Simulation summary

r²SCAN+rVV10 with HSE06 band edges predicts that the cubic HfN(100)/orthorhombic PtO2(110) contact (remark: this method failed a lab check: a barrier's change between two metals on one substrate) has an n-SBH of 0.94 eV and a p-SBH of 1.17 eV.
r²SCAN+rVV10 with HSE06 band edges gives the cubic ScAl3(100)/orthorhombic CaCl2(010) contact (remark: this method failed a lab check: a barrier's change between two metals on one substrate) an n-SBH of 1.42 eV and a p-SBH of 5.62 eV.